wurtzite aluminum nitride (space group P63mc), C on the N site complexed with Ga on the Al site, charge +1, spin 1, about C1 symmetry, nucleus: Ga with 3 N at 1.90 to 1.94 Å and 1 C at 2.00 Å, part of the defect, 2.0 Å from the atom with the most spin
functional: HSE06 hybrid DFT
remark: the isotropic part lacks core polarization
⁶⁹Ga A-tensor eigenvalue of least magnitude: -60.0 MHz
intermediate-magnitude principal value of the ⁶⁹Ga hyperfine tensor: -91.2 MHz
principal value of A(⁶⁹Ga) with the greatest magnitude: -91.7 MHz